## rhodium silicide (RhSi) in Pnma, No. 62, isolated 0.93 nm thick (010) slab, 6 atomic layers, 300 K, current along [001]
RPBE on rescaled r2SCAN geometries results
remark: not checked against measurements
Sharvin conductance per unit width with EF shifted by -0.2 eV: 2.56 G₀/nm
Sharvin conductance per unit width with EF shifted by -0.1 eV: 2.30 G₀/nm
Sharvin conductance per unit width with EF shifted by +0.1 eV: 2.30 G₀/nm
Sharvin conductance per unit width with EF shifted by +0.2 eV: 2.62 G₀/nm

## 4H-silicon carbide, As_Si–Cl_C center, 4H polytype, charge -1, spin 1/2, on the hexagonal site of C and the hexagonal site of Si, about C1 symmetry, nucleus: Si with 4 C at 1.88 to 1.89 Å, 2.66 Å from the atom with the most spin
r2SCAN on HSE06 geometries results
remark: the isotropic part lacks core polarization
isotropic hyperfine constant a(²⁹Si): -13.9 MHz
b(²⁹Si) (A∥ = a + 2b): -1.66 MHz

## copper (Cu) in Fm-3m, No. 225, As randomly substituted for Cu, 12.0 per 100 lattice sites, atoms at rest, averaged over directions
r2SCAN + Kubo-Greenwood on PBEsol geometries results
residual resistivity ρ0: 60.1 μΩ-cm
specific residual resistivity of the defects ρ0/c: 5.0 μΩ cm per % of sites

## (101)-oriented alpha-cristobalite SiO2 with 4.9 Q3 Si-OH surface sites per nm², band of the O-H stretch of hydrogen-bonded OH bonded to Hf (one mode per cell) at the reacting site before the step O-Hf(C5H5)(OH)2* + H2O → O-Hf(OH)3* + CpH (earlier: HfCp(NMe2)3 binds at O-H and loses NMe2 as HNMe2, then H2O replaces the grafted group's NMe2 with OH, releasing HNMe2 (twice)), 1.6 nm² cell
DFT-PBEsol results
average length of the stretching bonds: 0.987 Å

## the reaction CHCC* → CH* + C2* on N-terminated ε-TaN(10-11)
harmonic transition-state theory on r2SCAN+rVV10//rev-vdW-DF2 results
remark: the same calculation in rev-vdW-DF2 missed its lab check on barriers
decadic logarithm of the forward rate coefficient in s⁻¹ at 200 °C: -1.4
decadic logarithm of the forward rate coefficient in s⁻¹ at 300 °C: 0.9
decadic logarithm of the forward rate coefficient in s⁻¹ at 400 °C: 2.6
log10 of the site-normalized backward rate constant in s⁻¹ at unit coverages, 300 °C: -6.8

## clean (110)-oriented GaSb surface, reaction Te(C2H5)2(g) → TeC2H5* + C2H5* (dissociative adsorption; TeC2H5 goes to the Sb atom and C2H5 to the Ga atom) at two bonded surface atoms (bare Ga and bare Sb), 1.58 nm² cell
r2SCAN+rVV10 results
ΔZPE‡ (transition state minus adsorbed state): -0.08 eV
ZPE(TS) − ZPE(separated reactants): -0.07 eV
zero-point vibrational energy (ZPVE) correction to the adsorption energy of the reactant before it reacts: 0.01 eV
ZPE contribution to the overall reaction energy, from the separated reactants to the product: -0.01 eV

## H2O, assisted by H3PO4, cleaving the Si-Si bond of SiH(OH)-Si in water on an edge of a ten-atom silicon cluster capped with H modelling a (100) surface, 3 further explicit waters, etchant at 1 mol/L, associative path
r2SCAN-D4/SMD//B3LYP-D4 results
remark: this method missed its lab check; in ωB97M-V/SMD it lies below a neighboring minimum, so is no barrier from that side
G(TS1) − ΣG(isolated reactants) at 25 °C (Si–O bond formation and 2 H transfers): 68.1 kJ mol⁻¹

## dissociation of [Fe(C2H5O7P2)(H2O)4]⁻ into [Fe(C2H4O7P2)(H2O)4]²⁻ and H⁺ in water, ligand, in any protonation state: 1-hydroxyethane-1,1-diphosphonate
LC-ωPBE-D3(BJ)/SMD//B3LYP-D4 with no outer waters and a literature proton hydration energy results
remark: the same calculation in ωB97M-V/SMD missed its lab check; the method's mean absolute error on like measurements is 4.1 log units
dissociation constant (pKa, 25 °C): 11.5

## diffusive transport of zinc along the Σ5[001](210) symmetric tilt GB in molybdenum (bcc)
DFT-r2SCAN results
remark: this method missed its lab check
migration barrier of the Zn_Mo–V_Mo complex in the [001] direction: 2.49 eV

## amorphous InZnO_x (In/Zn = 2/1), O atom (of those within 4 Å) whose 1s level changes most at an O vacancy (charge 0)
HSE06 on r2SCAN geometries results
remark: such values missed their lab check; a learned potential made the glass; some sites may ionize in a larger cell; some sites aren't minima in HSE06; some sites include a lasting rearrangement of the glass
average absolute quadrupolar coupling constant C_Q of O-17, 5 sites bonded to 4 In: 2.70 MHz

## a-InGaZnO (In:Ga:Zn = 3:1:1), O atom (neighbours Ga at 1.85 Å (which has 3 O), In at 2.15 Å (5 O), In at 2.32 Å (5 O), In at 2.34 Å (5 O); 2.86 Å from the defect) at an O vacancy holding one H (charge 0; as H on metal; the missing O was bonded to 2 In and 2 Zn; nearest metals Zn at 1.8 Å, In at 2.1 Å, Zn at 2.5 Å, In at 2.5 Å and Zn at 3.7 Å)
HSE06 on r2SCAN geometries results
remark: not checked against measurements; a learned potential made the glass; it may ionize in a larger cell; this form is never the stable one in HSE06
oxygen-17 isotropic hyperfine coupling (HFC): -65.6 MHz
oxygen-17 principal hyperfine parameter A of smallest magnitude: -56.7 MHz
¹⁷O hyperfine tensor eigenvalue of second-largest magnitude: -57.0 MHz
principal ¹⁷O hyperfine coupling constant of largest magnitude: -83.1 MHz

## NH2/H-terminated GaN(10-10) (one NH2 per surface Ga, one H per surface N), reaction N-GaMe2* + N2H4 → N-GaMe(NHNH2)* + CH4 (co-reactant's ligand exchange; following N-H* + GaMe3 → N-GaMe2* + CH4; the grafted Ga is bonded to one N and one NH2 of the surface), 0.99 nm² cell
transition-state theory on rev-vdW-DF2//r2SCAN+rVV10 results
remark: r2SCAN+rVV10 missed its lab check on barriers
common logarithm of the rate coefficient in s⁻¹ for reaction from the adsorbed state at T = 100 °C: -10.2
common logarithm of the rate coefficient in s⁻¹ for reaction from the adsorbed state at T = 200 °C: -5.3
common logarithm of the rate coefficient in s⁻¹ for reaction from the adsorbed state at T = 300 °C: -2.1
common logarithm of the rate coefficient in s⁻¹ for reaction from the adsorbed state at T = 400 °C: 0.2

## titanium disilicide (TiSi2) in Fddd, No. 70, point defect Be_i
DFT-r2SCAN results
remark: not checked against measurements
solution energy of Be relative to bulk Be: 0.90 eV

## reaction of adsorbed NH3 with adsorbed F to form adsorbed NH2 and adsorbed HF on the Al-terminated (10-11) facet of Ni2Al3
harmonic transition-state theory on r2SCAN+rVV10//rev-vdW-DF2 results
remark: the same calculation in rev-vdW-DF2 missed its lab check on barriers
log10 of the site-normalized backward rate constant in s⁻¹ at unit coverages, 300 °C: 9.6

## gaseous Ti(C6H6NO)2(OtBu)2 (C6H6NO has SMILES [O-]Cc1ccccn1), from the crystal with space group P21/c, 8 formula units per primitive cell
rev-vdW-DF2 results
dipole moment μ: 6.30 D
d_avg(Ti–O): 1.882 Å
d_avg(Ti–N): 2.294 Å

## gas-phase ligand exchange Mo(CH2CHCH2)Cp(CO)2 + Al(CH3)3 → Mo(CH3)Cp(CO)2 + Al(CH2CHCH2)(CH3)2
PW6B95-D3(BJ)//ωB97X-D3(BJ) results
remark: not checked against measurements
ΔH of reaction at 298 K: 152.6 kJ mol⁻¹

## elementary step CCHC(O)O* + * → CCHCO* + O* on Pt(111)
harmonic transition-state theory on r2SCAN+rVV10//rev-vdW-DF2 results
remark: the same calculation in rev-vdW-DF2 missed its lab check on barriers
decadic logarithm of the forward rate coefficient in s⁻¹ at 200 °C: 0.2
decadic logarithm of the forward rate coefficient in s⁻¹ at 300 °C: 2.4
decadic logarithm of the forward rate coefficient in s⁻¹ at 400 °C: 4.0
log10 of the site-normalized backward rate constant in s⁻¹ at unit coverages, 300 °C: 3.8

## elementary step HCHO* ⟶ HCO* + H* on a Ru(0001) surface precovered with 1,5-cyclooctadiene at 1.3 nm⁻², 1.59 nm² cell, cod: 1,5-cyclooctadiene
r2SCAN+rVV10//rev-vdW-DF2 results
remark: the same calculation in rev-vdW-DF2 missed its lab check on clean surfaces' barriers
forward barrier Ea,fwd, referenced to the adsorbed reactant: 0.26 eV
reverse activation barrier from the separately adsorbed products: 0.67 eV

## an extra S atom in amorphous Ru50Ta50, mean over cells
DFT-r2SCAN results
remark: not checked against measurements; the chain of hops may not join up in DFT; a learned potential made the glass
zero-point correction to the activation energy of permeation (from triplet S2 gas): 0.03 eV
zero-point vibrational energy correction to the activation energy of diffusion: -0.01 eV

## diamond (carbon), S_C–S_C center, charge +1, spin 1/2, about C2h symmetry, nucleus: C with 3 C at 1.47 to 1.55 Å and 1 S at 1.67 Å, 1.67 Å from the atom with the most spin, mean of 2 alike
r2SCAN on HSE06 geometries results
remark: in a test radical the isotropic part was over 25% off the all-electron value
¹³C Fermi contact term a: -5.89 MHz
¹³C anisotropic hyperfine parameter b (A∥ = a + 2b): -0.99 MHz

## C replacing O, plus added H, near the interface of an amorphous Al2O3 layer on amorphous InGaZn4O7, 6.6 Å into the amorphous InGaZn4O7 from interface 1
DFT-HSE06 results
remark: one site in one model; the passivant doesn't stay bonded at the defect
total spin moment in charge state +1: 0.00 μB

## 1L WSe2 covered by amorphous HfO2, Hf atom (bonded to 6 O at 2.01 to 2.18 Å; 2.2 Å from the defect's centre; 6.0 Å into the amorphous HfO2 from the interface) at an O vacancy (charge +2; 6.4 Å into the amorphous HfO2 from the interface) in a stack
HSE06 on HSE06+D3(BJ) geometries results
remark: one small model of the interface; includes a wider rearrangement of the stack; an unsure alignment; atoms move off their sites; the defect has rebonded away from its first site
q_IAO(Hf) in the ground state: 1.55 e

## a-InGaZnO (In:Ga:Zn = 2:3:1), Ga atom (bonded to 4 O; to 5 O without the defect; 3.82 Å from the defect) at an O vacancy (charge 0; the missing O was bonded to 1 In, 1 Ga and 2 Zn; nearest metals Ga at 1.3 Å, Zn at 1.8 Å, Zn at 1.9 Å, In at 2.4 Å and In at 3.3 Å)
LAK on r2SCAN geometries results
remark: such values missed their lab check; a learned potential made the glass
gallium-71 quadrupolar coupling C_Q: -5.2 MHz

## Te-site-doped 2H-MoTe2 (P63/mmc) with an atomic ratio Se/(Te + Se) of 2.08% (5.4×10²⁰ cm⁻³), bulk layered crystal, periodic array of neutral dopants, at the undoped r2SCAN+rVV10 lattice, no spin-orbit coupling
HSE06 on r2SCAN+rVV10 geometries results
remark: not checked against measurements
v_doped/v_undoped (conduction band velocity, supercell folding corrected, at the filling level for one electron per dopant): 0.99
unfolded CB spectral weight at EF assuming 1 e⁻ per dopant: 97 %
relative Se weight in conduction-band states at the one-electron-per-dopant filling level: 0.4 %
pre-doping CB weight on the replaced atom at EF for 1 e⁻ per dopant: 0.5 %